First-principles data

Crystal, Symmetry, System, Functional, Computed band gap [eV]
Ta2Pd3, "I4/mmm, No. 139", -, hybrid DFT (HSE06), 0.00
SnGe5Si2, I-4, -, DFT (r2SCAN), 0.44
ScHfRhCo, "F-43m, No. 216", -, OFR2, 0.00
(001) IrPt surface, "I4_1/amd, No. 141", d_slab = 15.5 Å, hybrid DFT (HSE06), 0.00